According to r2SCAN on HSE06 geometries, P on O's site in α-quartz SiO2 in P3221 (charge 0, spin 1/2, about C1 symmetry, nucleus: O with 2 Si at 1.62 Å, 2.99 Å from the atom with the most spin) (remark: in a test radical the isotropic part was over 25% off the all-electron value) has an isotropic ¹⁷O HFCC of -4.42 MHz and a ¹⁷O dipolar hyperfine coupling T (A∥ = a<sub>iso</sub> + 2T) of -3.93 MHz. According to r2SCAN on HSE06 geometries, the point defect In<sub>Hf</sub> in baddeleyite-type HfO<sub>2</sub> (charge 0, spin 1/2, about C1 symmetry, nucleus: O with 3 Hf at 2.16 to 2.25 Å and 1 In at 2.22 Å, 2.62 Å from the atom with the most spin) (remark: a lower, rearranged state exists; in a test radical the isotropic part was over 25% off the all-electron value) has an isotropic ¹⁷O HFCC of -1.63 MHz and a ¹⁷O dipolar hyperfine coupling T (A∥ = a<sub>iso</sub> + 2T) of -4.12 MHz.